First-principles data

CaLaPdSi2 (#12); r²SCAN; nearest neighbours (Si–Si) 2.36 Å; nearest neighbours (Pd–Si) 2.48 Å; nearest neighbours (Ca–Si) 3.07 Å; nearest neighbours (La–Pd) 3.16 Å